Calculated properties

r²SCAN+rVV10//rev-vdW-DF2 run on loss of one O atom from adsorbed PF2O to the Ru(0001) surface, leaving PF2* and O* (remark: not checked against measurements) finished: energy of reaction with all species adsorbed separately = -0.29 eV
r2SCAN run on a-InGaZnO4 model prepared by cooling at 3 K/ps, In atom (bonded to 6 O; 2.68 Å from the defect) at interstitial H (charge +1; as a hydroxyl; nearest metals Ga at 2.5 Å, Ga at 2.5 Å, In at 2.7 Å, In at 2.7 Å and In at 3.0 Å) (remark: such values missed their lab check, which had only other elements; a learned potential made the glass; the sign means little, as η is near 1) finished: C_Q(¹¹⁵In) = 248 MHz, quadrupolar asymmetry = 0.95
HSE06 on r²SCAN geometries run on silicon (Si) in Fd-3m, No. 227, S_i at the Lomer dislocation, Burgers vector 1/2⟨110⟩, line along ⟨110⟩, glide plane (001), core structure: 5/7 ring, one defect per 15.4 Å of line (remark: not checked against measurements; the crystal between the cell's cores is strongly sheared) finished: most stable charge state at the dislocation core with the Fermi level at mid-gap = 0.00 e, ground-state charge of the defect in bulk material away from the dislocation, EF at the middle of the band gap = 0.00 e
rev-vdW-DF2 run on SiH2F(ads) → SiH2(ads) + F(ads) on Si-terminated NiSi2(111) (remark: not checked against measurements) finished: energy of reaction with all species adsorbed separately = -0.10 eV
HSE06 on r²SCAN geometries run on a-In-Ga-O (cation ratio In:Ga = 1:5), Ga atom (neighbours O at 1.85, 1.88 and 1.91 Å; H at 1.57 Å; nearest metal In at 3.18 Å; 1.56 Å from the defect) at an O vacancy holding one H (charge 0; as H on metal; the missing O was bonded to 1 In and 2 Ga; nearest metals Ga at 1.9 Å, In at 2.1 Å, Ga at 2.1 Å, Ga at 3.1 Å and Ga at 3.6 Å) (remark: a learned potential made the glass; this form is never the stable one in HSE06) finished: s-orbital spin population in the atom's PAW sphere = 0.012 electrons, atomic p spin population (PAW sphere) = 0.020 electrons, on-site d spin population (PAW sphere) = 0.002 electrons
r²SCAN+rVV10 run on CO2/α-cristobalite SiO2(101) with 4.9 Si–CH3 nm⁻², coverage 0.61 × 10¹⁴ cm⁻², molecular state (remark: at best metastable, as a reacted form is lower in r2SCAN+rVV10) finished: total Bader charge summed over the adsorbate atoms, net of nuclear charge = -0.02 e, adsorbate-induced shift of the vacuum level = 0.03 eV
r²SCAN+rVV10 with PBEsol's Born charges and ε∞ run on Bi-doped anatase TiO2 with 2 Bi substituting for Ti and 1 oxygen vacancy per 12 formula units, energetically most favorable arrangement found, stress-free cell (P1), referred to ideal anatase axes with a ≤ b, mechanically clamped single-domain response at 0 K (remark: this method missed its lab check; the anatase cell is partly reconstructed) finished: isotropic average of the static dielectric tensor = 27.7, static dielectric constant ε0 in the a direction = 28.6, static dielectric constant along b = 29.2, static permittivity parallel to the c axis = 25.2
HSE06 on r²SCAN+rVV10 geometries run on ZrO2 + 12.5 at.% Y + 12.5 at.% Ta (cation basis), orthorhombic Pbca, antipolar, zero stress, one Zr24Y4Ta4O64 special quasirandom structure (SQS) (remark: not checked against measurements) finished: calculated VBM–CBM gap (counting any defect levels) = 5.07 eV